First-principles data

PBE+D3(BJ) gives a 2D sheet of Ga₆Te₅Se (remark: doubtful: it includes the strain energy of another functional's geometry) a mixing energy relative to isostructural GaSe and GaTe sheets of 4.646 meV per atom.
GGA-PBEsol gives the (100) Pd₂GeSi surface (#31) (5.1 Å thick film) an average nearest-neighbor distance of 2.408 angstrom, a film thickness (nucleus to nucleus) of 3.317 angstrom and a shortest interatomic contact of 2.368 angstrom.
GGA-PBEsol gives Cd_In in InGaO₃ (#161) (dopant: Cd, 25%) a length of lattice vector a of 5.280 angstrom, a length of lattice vector c of 13.83 angstrom, an average distance from the dopant site to its 6 nearest neighbors of 2.259 angstrom and a relative change in volume per atom of 0.592 %.
r²SCAN gives SnGe₃Si₈ (#1) a direction-averaged hole mass mh (harmonic mean) of 0.177 m_0.